formula; space group; case; theory; remark; result
amorphous indium-zinc oxide (2:1 In:Zn); -; "In atom (neighbours O at 2.07, 2.13, 2.15, 2.18 and 2.22 Å; nearest metal In at 2.93 Å; 5.6 Å from the defect) at an O vacancy holding one H (charge 0; as H on metal; the missing O was bonded to 3 In; nearest metals In at 1.8 Å, In at 2.3 Å, In at 2.3 Å, Zn at 3.1 Å and In at 3.5 Å)"; HSE06 on r2SCAN geometries; "not checked against measurements; a learned potential made the glass; it may ionize in a larger cell; this method's Ga and In couplings were 30 to 70% too small in two measured radicals; the isotropic part lacks core polarization; this form is never the stable one in HSE06"; "¹¹⁵In isotropic hyperfine coupling constant 46.1 MHz; principal hyperfine parameter A_ii of ¹¹⁵In (smallest in magnitude) 44.5 MHz; ¹¹⁵In A-tensor principal value (middle by absolute value) 44.8 MHz; ¹¹⁵In hyperfine coupling tensor principal component (largest in magnitude) 49.0 MHz"
amorphous In-Ga-Zn oxide (In:Ga:Zn = 4:1:1); -; "O atom (bonded to 4 In; to 3 In without the defect; 3.93 Å from the defect) at an O vacancy (charge +2; the missing O was bonded to 3 In; nearest metals In at 2.3 Å, In at 2.4 Å, In at 2.8 Å, In at 3.6 Å and In at 3.6 Å)"; r²SCAN; "not checked against measurements; a learned potential made the glass; includes a lasting rearrangement of the glass; without the cell's charged background, about 0.2 eV higher per unit of positive charge; with the core hole its sign may differ"; "initial-state O 1s core-level shift (CLS) from the mean O binding energy in the defect-free film 0.05 eV; O 1s BE shift (initial state only, same atom, defective minus pristine) 0.31 eV"
near-interfacial V_O defect with one F atom added, a-Al2O3 on a-SiO2; -; 1.7 Å into the amorphous SiO2 from interface 1; TASK; "one site in one model; a metastable level in HSE06; the same calculation in HSE06 missed its lab check"; +1/0 trap level above the valence band edge of amorphous Al2O3 5.44 eV
4H-SiC; P63mc, #186; B substitutional on C complexed with a Cl substitutional on C, in its lowest form at each charge; DD-r2SCAN; not checked against measurements; "defect relaxation volume for q = 0 16.6 Å^3; rate of change of formation energy with (001) in-plane biaxial tensile strain at charge 0 -475 meV/%; dE_f/dε for uniaxial stress ∥ [100] (ε > 0 in tension, q = 0, min. over orientations) -204 meV/%; strain derivative of the defect formation energy for uniaxial stress along [100] (tensile strain positive), charge state 0, maximum over defect orientations -160 meV/%"